Computed values

HfTeSe in P3m1, on the lattice of PdTeSe / DFT-LDA / D(E) averaged from about 0.2 eV below to about 0.2 eV above E_F 0.323 states/eV per atom / average v_F 4.844 10⁵ m/s
Sn2Pb7Si in R3m / SCAN / D(E) averaged from about 0.2 eV below to about 0.2 eV above E_F 0.256 states/eV per atom
NbAg in Cmmm / GGA-PBEsol / D(E) averaged from about 0.2 eV below to about 0.2 eV above E_F 0.945 states/eV per atom / average v_F 5.333 10⁵ m/s
SrHg2As2 in P-3m1 / WC / D(E) averaged from about 0.2 eV below to about 0.2 eV above E_F 0.078 states/eV per atom
orthorhombic ordered Sn2.5Ge0.5C2 in Imm2 / r2SCAN meta-GGA / D(E) averaged from about 0.2 eV below to about 0.2 eV above E_F 0.050 states/eV per atom
CaCuP in P63/mmc, +3% uniaxial strain along [0001] / DFT-LDA / D(E) averaged from about 0.2 eV below to about 0.2 eV above E_F 0.192 states/eV per atom
NbSSe in R3m, on the lattice of ReSSe / PBE+D3(BJ) / D(E) averaged from about 0.2 eV below to about 0.2 eV above E_F 1.046 states/eV per atom / average v_F 1.962 10⁵ m/s
Ti2C in R-3m / GGA-PBE / D(E) averaged from about 0.2 eV below to about 0.2 eV above E_F 0.641 states/eV per atom / average v_F 2.871 10⁵ m/s
cubic V4O in Pm-3m, with the lattice vectors of V4N / GGA-PBEsol / D(E) averaged from about 0.2 eV below to about 0.2 eV above E_F 1.295 states/eV per atom
hexagonal PdNiAs in P-62m, under uniaxial strain of +2.4% in the [11-20] direction / optB88-vdW / D(E) averaged from about 0.2 eV below to about 0.2 eV above E_F 0.682 states/eV per atom / energy relative to the unstrained structure 1.992 meV atom⁻¹ / σ_uniaxial (tensile > 0) 1.858 GPa
cubic LaS in Fm-3m, with the lattice vectors of LaSe / r2SCAN meta-GGA / D(E) averaged from about 0.2 eV below to about 0.2 eV above E_F 0.645 states/eV per atom / average v_F 6.379 10⁵ m/s / shear modulus (VRH average) 33.40 GPa / E_VRH 81.48 GPa / second-order elastic constant C11 115.7 GPa / second-order elastic constant C12 14.80 GPa
rhombohedral TiTaB2 in R-3m / GGA-PBE / D(E) averaged from about 0.2 eV below to about 0.2 eV above E_F 0.365 states/eV per atom / average v_F 6.589 10⁵ m/s / free-carrier plasma energy averaged over all directions 6.176 eV / ω_p (basal plane) 6.179 eV / c-axis unscreened plasma energy 6.168 eV / ρ × λ (directional average) 9.000 10⁻¹⁶ Ω m²
ZrSnSe4, nanosheet / r2SCAN meta-GGA / D(E) averaged from about 0.2 eV below to about 0.2 eV above E_F 0.157 states/eV per atom
Pt2S2SeTe in Cm, -3% uniaxial strain along [100] / optB88-vdW / D(E) averaged from about 0.2 eV below to about 0.2 eV above E_F 0.223 states/eV per atom / energy relative to the unstrained structure 2.989 meV atom⁻¹ / σ_uniaxial (tensile > 0) -1.456 GPa
Hf2Au in I4/mmm / DFT-LDA / D(E) averaged from about 0.2 eV below to about 0.2 eV above E_F 0.364 states/eV per atom / average v_F 5.077 10⁵ m/s
orthorhombic ordered Zr0.5Ti0.5Si in Pmmm / LDA (VWN) / D(E) averaged from about 0.2 eV below to about 0.2 eV above E_F 0.522 states/eV per atom / average v_F 4.492 10⁵ m/s
CsCl-type NiAl, +1.5% equibiaxial strain in (001) / revPBE / D(E) averaged from about 0.2 eV below to about 0.2 eV above E_F 0.444 states/eV per atom / average v_F 7.023 10⁵ m/s / average in-plane stress (tensile positive) 2.191 GPa
rhombohedral PbSiGe2 in R3m, with the lattice vectors of SnSiGe2 / LAK / D(E) averaged from about 0.2 eV below to about 0.2 eV above E_F 0.070 states/eV per atom
orthorhombic Ca2GaSb in Amm2 / DFT-LDA / D(E) averaged from about 0.2 eV below to about 0.2 eV above E_F 0.649 states/eV per atom / average v_F 3.489 10⁵ m/s
monoclinic HfRu2NiSi4 in Pm, under uniaxial strain of +0.5% in the [001] direction / GGA-PBEsol / D(E) averaged from about 0.2 eV below to about 0.2 eV above E_F 0.332 states/eV per atom / energy relative to the unstrained structure 0.153 meV atom⁻¹ / σ_uniaxial (tensile > 0) 0.732 GPa
tetragonal WTa2 in I4/mmm, with the lattice vectors of WMo2 / GGA-PBEsol / D(E) averaged from about 0.2 eV below to about 0.2 eV above E_F 0.833 states/eV per atom / average v_F 6.036 10⁵ m/s
tetragonal SrBiNO2 in I4/mcm, pressure: 5 GPa / AM05 (remark: doubtful) / D(E) averaged from about 0.2 eV below to about 0.2 eV above E_F 0.338 states/eV per atom
orthorhombic NbMoN2 in Pmm2, with the lattice vectors of WMoN2 / GGA-PBEsol / D(E) averaged from about 0.2 eV below to about 0.2 eV above E_F 0.380 states/eV per atom / average v_F 4.907 10⁵ m/s
hexagonal CoNi4Cu5 in P-6m2, pressure: 20 GPa / GGA-PBEsol (remark: doubtful) / D(E) averaged from about 0.2 eV below to about 0.2 eV above E_F 0.841 states/eV per atom / maximum local spin moment 1.417 μ_B